Compound & Symmetry & Theory & Remark & ΔE$_f$ [eV atom⁻¹] \\
\hline
rhombohedral Y$_2$Ru$_3$Cu & R$\bar{3}$m & GGA-PBEsol & - & -0.3 \\
Cu2AlInO4 & R-3m & GGA-PBEsol & - & -1.5 \\
NiSnPd3Al & P-6m2 & r²SCAN & - & -0.5 \\
C10H8N2 & P21/c & MS-PBEl & doubtful: it includes the strain energy of another functional's geometry & 0.1 \\